Q: What does TM give for trigonal ScIn5N6 [P3m1]?
A: The mean atomic volume is 15.4 A^3/atom.

Task: estimate the PET-OMAD-S (machine-learned potential) result for rhombohedral MgTiN2 [R-3m].
Answer: mean atomic volume 9.7 A^3/atom

Q: What does PET-OMAD-S (machine-learned potential) give for orthorhombic Na3TaS2Se2 [Fmm2]?
A: The mean atomic volume is 24.0 A^3/atom.

Q: What does MS0 give for monoclinic Pb2CdSn3S6 [C2/m]?
A: The mean atomic volume is 25.2 A^3/atom.